First-principles data

C2P2O6S2 (space group C2/c), at 6 GPa by r2SCAN+D3(BJ) → directionally averaged hole effective mass (harmonic mean) 0.948 mₑ
HgTl2PbBr4 (space group C2/m), -0.5% biaxial strain in the (100) plane by SevenNet-l3i5 (machine-learned potential) (remark: doubtful: it relaxed to a cell whose proportions differ from the given one's by over 8%) → E_strain 0.064 meV per atom, average in-plane stress (σxx + σyy)/2 (tensile > 0) -0.054 GPa
cubic FeIr3 intermetallic (space group Pm-3m, no. 221), +1.6% uniaxial strain along [001] by PBEsol+SOC → average DOS within approximately ±0.4 eV of the Fermi level 1.093 states/eV per atom, maximum spin magnetic moment on a single atom 2.258 Bohr magnetons, largest orbital moment magnitude on any atom 0.109 Bohr magnetons
monoclinic ordered Mg0.25Cd0.75Se0.25S0.25Te0.5 (space group Cm, no. 8) by GW (G0W0@r2SCAN) → theoretical minimum vertical band gap 1.956 eV